Calculated properties

| formula | system | functional | remark | log10 of the reaction probability per collision from the gas (300 °C, if the layer doesn't block it) |
|---|---|---|---|---|
| the reaction (CH3)2NNH2* → CH3N(CH2)NH2* + H* on Ru(0001) precovered with 4.9 C2H5 per nm² | 1.02 nm² cell | harmonic transition-state theory on RPBE//rev-vdW-DF2 | the layer has a lower arrangement that the search missed; the search may have missed a lower arrangement of the layer; any barrier to entering the layer is left out; may be too fast, as any rise to the separated fragments isn't counted | -18.5 |
| (CH$_3$)$_3$CNH$_2$(a) → (CH$_3$)$_3$CNH(a) + H(a) on the Mo(110) surface with a preadsorbed iodine density of 5.3 atoms/nm² | periodic surface cell of 1.12 square nanometres | harmonic transition-state theory on r2SCAN+rVV10//rev-vdW-DF2 | the same calculation in rev-vdW-DF2 missed its lab check on clean surfaces' barriers; the layer rearranges into a higher form than its reference, and a lower one may exist; any barrier to entering the layer is left out; may be too fast, as any rise to the separated fragments isn't counted | -5.1 |